Simulation summary

Formula & Space group & Case & Functional & Remark & Result \\
\hline
GaIn3As2PSb & Cm & - & r2SCAN & - & formation enthalpy -0.32 eV per atom \\
Hf3VC2N2 & P4mm & - & r2SCAN & - & DOS near EF (about ±0.2 eV) 0.316 states/eV per atom \\
BaSr2ZnSi2O8 & P-3m1 & - & PBEsol & - & atomic volume 13.0 Å³/atom \\
Ba3Sr & Cmmm & - & HISS & - & theoretical electronic band gap 0.00 eV \\
Ag2CdSiSeTe3 & Cm & - & SevenNet-l3i5 (machine-learned potential) & - & atomic volume 30.9 Å³/atom \\
HfSi3C4 & Amm2 & fixed TiSi3C4 cell & GFN1-xTB (tight binding) & - & lowest ω_opt(Γ) (< 0 if imaginary) 99.49 cm⁻¹ \\
ordered Ta0.5Nb1.5Ni & Amm2 & - & BEEF-vdW & - & theoretical electronic band gap 0.00 eV \\
Mo3Se2Te4 & P3m1 & - & LDA & - & formation enthalpy -0.40 eV per atom \\
Ga2C & P6_3/mmc & - & HSE06 & doubtful & theoretical electronic band gap 0.31 eV \\
Zn5Ag3Al4 & Cm & - & LDA & - & DOS near EF (about ±0.4 eV) 0.256 states/eV per atom \\
CsRbInGaO4 & I-4 & at 3 GPa & optB88-vdW & - & atomic volume 18.2 Å³/atom \\
Pb3Se4 & C2/m & fixed Sn3Se4 cell & PBEsol & without LO-TO splitting & maximum zone-center phonon frequency (no LO-TO splitting) 161 cm⁻¹ \\
chalcopyrite BeSiAs2 & - & - & r2SCAN & - & orientationally averaged electronic relative permittivity εr,∞ 9.632; directionally averaged long-wavelength refractive index 3.103 \\
InMoO4F & C2/m & -1.5% uniaxial strain along [001] & PBEsol & - & static relative permittivity 6.2 \\
CsKRbIrH6 & F-43m & - & BEEF-vdW & - & atomic volume 17.6 Å³/atom \\
VRuAuZn & F-43m & - & PBEsol & - & lowest ω_opt(Γ) (< 0 if imaginary) 117.8 cm⁻¹ \\